Relaxed structures from a DFT study of the gas-phase protolysis RhCl3 + H2O2 → Rh(OOH)Cl2 + HCl

They can include metastable forms and fragments. Learned potentials proposed many of the starting structures.

A free molecule (2 Cl, 1 H, 2 O and 1 Rh atoms, singlet), relaxed in ωB97X-D3(BJ):
6
pbc="F F F"
Rh -0.667 0.468 -0.078
Cl -2.782 0.373 0.452
Cl -0.514 -1.515 -1.021
O 0.773 0.334 1.119
O 1.46 0.614 -0.079
H 1.731 -0.274 -0.394

A free molecule (2 Cl, 1 H, 2 O and 1 Rh atoms, triplet), relaxed in ωB97X-D3(BJ):
6
pbc="F F F"
Rh -0.134 0.584 0.117
Cl 0.964 2.433 -0.306
Cl -1.315 1.052 1.905
O 0.553 -0.591 -1.215
O -0.333 -1.45 -0.505
H 0.266 -2.029 0.004

The reactants' complex (3 Cl, 2 H, 2 O and 1 Rh atoms, singlet), relaxed in ωB97X-D3(BJ):
8
pbc="F F F"
Rh 0.168 -1.087 0.259
Cl 0.093 -0.445 -1.841
Cl 0.171 -3.247 -0.105
Cl -1.934 -0.826 0.823
O 0.953 1.885 -0.043
H 0.773 1.457 -0.911
O 0.345 0.966 0.856
H -0.568 1.297 0.962
